{"formula": "rock-salt AgBr", "case": "starting from the P21/m structure", "xc": "vdW-DF-C09", "total energy with respect to the NaCl-type structure [meV/atom]": 0.13}
{"formula": "GeS", "sg": "F4̄3m", "xc": "vdW-DF-C09", "total energy with respect to the NaCl-type structure [meV/atom]": 413.6}
{"formula": "PbTe", "sg": "P63/mmc", "xc": "WC", "remark": "doubtful: it includes the strain energy of another functional's geometry", "total energy with respect to the NaCl-type structure [meV/atom]": 42.09}
{"formula": "ScN", "sg": "P6̄m2", "xc": "DFT (PBEsol)", "total energy with respect to the NaCl-type structure [meV/atom]": 526.3}